Computed values

We ran r²SCANh on monoclinic ordered ZnSiP0.5SbAs0.5 (space group C2) and found that its computed lowest direct bandgap is 1.174 eV.

We ran GW (G0W0@PBE) on triclinic C4H6Cl10Ge4 (space group P-1) and found that its computed lowest direct bandgap is 6.601 eV.

When Ca3PSb (space group Pmmn) (on the lattice of Sr3PSb) is calculated with r2SCAN meta-GGA, the computed lowest direct bandgap is 1.227 eV.

When KNbO3 (space group P4mm) (+5.4% shear strain between [110] and [001]) is calculated with evGW@r²SCAN, the computed lowest direct bandgap is 5.224 eV.